tetragonal ordered AlSb0.5P0.5 [#122]; HSE06 hybrid DFT; theoretical smallest direct band-gap energy Eg,dir: 1.81 eV
monoclinic Cu3Ga3Te4Se2 [#5]; HSE06 hybrid DFT; theoretical smallest direct band-gap energy Eg,dir: 1.31 eV
trirutile-type Al2TeO6; HSE06 hybrid DFT; theoretical smallest direct band-gap energy Eg,dir: 4.41 eV; theoretical band gap with SOC: 4.41 eV; mass density: 5.35 g cm⁻³; decomposition energy (negative if stable): -124 meV/atom
cubic ordered Mg0.75Zn0.25S [#215]; HSE06 hybrid DFT; theoretical smallest direct band-gap energy Eg,dir: 4.08 eV; mass density: 2.51 g cm⁻³; decomposition energy (negative if stable): 25 meV/atom
Y3BiO7 [Cmcm]; HSE06 hybrid DFT; theoretical smallest direct band-gap energy Eg,dir: 3.34 eV; mass density: 6.48 g cm⁻³; decomposition energy (negative if stable): 11 meV/atom
PbZrO4 [P2/c]; HSEsol; theoretical smallest direct band-gap energy Eg,dir: 3.76 eV; mass density: 7.90 g cm⁻³; decomposition energy (negative if stable): 41 meV/atom
orthorhombic Cd3MnTe4 [#25]; HSE06 hybrid DFT; theoretical smallest direct band-gap energy Eg,dir: 2.01 eV; theoretical band gap with SOC: 1.80 eV
Zn3BeO4 [I-42m]; HSE06 hybrid DFT; theoretical smallest direct band-gap energy Eg,dir: 3.38 eV
triclinic AgSe6Br2 [#2]; HSE06 hybrid DFT; theoretical smallest direct band-gap energy Eg,dir: 0.99 eV; mass density: 4.49 g cm⁻³; decomposition energy (negative if stable): 54 meV/atom
BaUO4 [Pbcm]; HSE06 hybrid DFT; theoretical smallest direct band-gap energy Eg,dir: 4.04 eV
tetragonal Ga2GeTe [#122]; HSE06 hybrid DFT; theoretical smallest direct band-gap energy Eg,dir: 1.03 eV
YMoO3 [Pnma]; r²SCAN+U; theoretical smallest direct band-gap energy Eg,dir: 3.16 eV; theoretical band gap with SOC: 3.16 eV